{"formula": "Ca2Pd3Ga", "sg": "#166", "xc": "MACE-MPA-0 (machine-learned potential)", "frequency of the lowest Γ-point optical mode (negative values denote imaginary frequencies) [cm⁻¹]": 71.61}
{"formula": "In4PAsSb2", "sg": "Amm2", "xc": "PBEsol", "frequency of the lowest Γ-point optical mode (negative values denote imaginary frequencies) [cm⁻¹]": 34.09}
{"formula": "wurtzite GaSb", "sg": "P63mc", "measured": "GaSb (zincblende, F-43m): thermal conductivity = 0.32 W/(cm K) (single crystal, 300 K)", "xc": "r²SCAN", "frequency of the lowest Γ-point optical mode (negative values denote imaginary frequencies) [cm⁻¹]": 42.36, "κ_ph(300 K) perpendicular to the c axis [W/(m K)]": 31.26}
{"formula": "CaF2", "sg": "Pnma", "xc": "optB88-vdW", "frequency of the lowest Γ-point optical mode (negative values denote imaginary frequencies) [cm⁻¹]": 82.60}
{"formula": "spinel Si3N4", "case": "+2% equibiaxial strain in (111)", "xc": "r²SCAN", "frequency of the lowest Γ-point optical mode (negative values denote imaginary frequencies) [cm⁻¹]": 304.3}
{"formula": "ordered Zn0.5Cd0.5S0.5Se0.5", "sg": "#8", "case": "+0.5% equibiaxial strain in (001)", "xc": "PBEsol", "frequency of the lowest Γ-point optical mode (negative values denote imaginary frequencies) [cm⁻¹]": 40.90}
{"formula": "Sc2PBi", "sg": "P63/mmc", "xc": "HISS", "frequency of the lowest Γ-point optical mode (negative values denote imaginary frequencies) [cm⁻¹]": 61.97}
{"formula": "Li3Tl", "sg": "Fm-3m", "case": "+1% biaxial strain in the (111) plane", "xc": "r²SCAN", "frequency of the lowest Γ-point optical mode (negative values denote imaginary frequencies) [cm⁻¹]": 175.6}
{"formula": "MoNiAl", "sg": "#187", "xc": "EAM (force field)", "frequency of the lowest Γ-point optical mode (negative values denote imaginary frequencies) [cm⁻¹]": 30.34}
{"formula": "ordered Ga1.5Al0.5NAs", "sg": "#8", "xc": "PBEsol", "frequency of the lowest Γ-point optical mode (negative values denote imaginary frequencies) [cm⁻¹]": 56.59}
{"formula": "AlNbO4", "sg": "#13", "xc": "PBEsol", "frequency of the lowest Γ-point optical mode (negative values denote imaginary frequencies) [cm⁻¹]": 152.5, "⟨ε_∞⟩": 5.051, "n_avg (long-wavelength limit, mean over directions)": 2.248}
{"formula": "ordered Mg0.25Hg0.25Zn0.5S", "sg": "#160", "xc": "r²SCAN", "frequency of the lowest Γ-point optical mode (negative values denote imaginary frequencies) [cm⁻¹]": 30.33, "mean κ_lat (T = 300 K) [W/(m K)]": 2.756, "κ_ph(300 K) perpendicular to the c axis [W/(m K)]": 3.846, "direction-averaged lattice contribution to the thermal conductivity at 300 K with every element isotopically pure [W/(m K)]": 2.850}
{"formula": "ordered Mg0.5Zn0.25Cd0.25Te", "sg": "#6", "xc": "PBEsol", "frequency of the lowest Γ-point optical mode (negative values denote imaginary frequencies) [cm⁻¹]": 31.06, "⟨ε_∞⟩": 6.985, "n_avg (long-wavelength limit, mean over directions)": 2.643}
{"formula": "LiYAuGa", "sg": "#216", "xc": "PET-OMat-S (machine-learned potential)", "frequency of the lowest Γ-point optical mode (negative values denote imaginary frequencies) [cm⁻¹]": 75.34}
{"formula": "FeAu5", "sg": "Cmmm", "case": "on the lattice of PdAu5", "xc": "r²SCAN", "frequency of the lowest Γ-point optical mode (negative values denote imaginary frequencies) [cm⁻¹]": 50.68}
{"formula": "L12 VPd3", "case": "uniaxially strained by +2.25% along [111], zero transverse strain", "xc": "HSE06", "remark": "not the ground state; doubtful", "frequency of the lowest Γ-point optical mode (negative values denote imaginary frequencies) [cm⁻¹]": 98.20}
{"formula": "V3Mo3Ge2", "sg": "#155", "xc": "MACE-MPA-0 (machine-learned potential)", "frequency of the lowest Γ-point optical mode (negative values denote imaginary frequencies) [cm⁻¹]": 96.55}
{"formula": "ordered Zr0.5Ti0.5S2Br2", "sg": "#5", "xc": "rVV10", "frequency of the lowest Γ-point optical mode (negative values denote imaginary frequencies) [cm⁻¹]": 65.24}
{"formula": "LaCoAl5", "sg": "P4/mmm", "xc": "PBEsol", "frequency of the lowest Γ-point optical mode (negative values denote imaginary frequencies) [cm⁻¹]": 141.6, "phonon-limited basal-plane resistivity at 300 K [μΩ·cm]": 9.409, "phonon contribution to the c-axis resistivity at 300 K [μΩ·cm]": 34.05, "electron-phonon interaction constant lambda": 0.220, "average distance an electron travels between collisions at 300 K [nm]": 14.56}
{"formula": "Ni3Si", "sg": "#225", "xc": "MACE-MPA-0 (machine-learned potential)", "frequency of the lowest Γ-point optical mode (negative values denote imaginary frequencies) [cm⁻¹]": 199.6}
{"formula": "Mn4BC", "sg": "#97", "xc": "HISS", "frequency of the lowest Γ-point optical mode (negative values denote imaginary frequencies) [cm⁻¹]": -503.8}
{"formula": "BaSrS2O6", "sg": "R-3", "xc": "HISS", "frequency of the lowest Γ-point optical mode (negative values denote imaginary frequencies) [cm⁻¹]": 44.57}
{"formula": "HfZn2Ge", "sg": "#123", "xc": "HSE06", "frequency of the lowest Γ-point optical mode (negative values denote imaginary frequencies) [cm⁻¹]": 113.2}
{"formula": "RhPt2Sn", "sg": "#123", "xc": "PBEsol", "frequency of the lowest Γ-point optical mode (negative values denote imaginary frequencies) [cm⁻¹]": 100.8}